Q: What does r²SCAN+rVV10 give for the band of the antisymmetric Ga-O stretch of OH bonded to two Ga (mixed with the Ga-O stretch of OH bonded to Ga; 8 modes per cell) on hydroxylated β-Ga2O3(010) surface with 5.8 terminal and 5.8 bridging OH groups per nm² (1.4 nm² per periodic cell) (remark: noisy force constants)?
A: The longitudinal interatomic force constant (Cartesian IFC) of the bond is 10.2 eV/Å².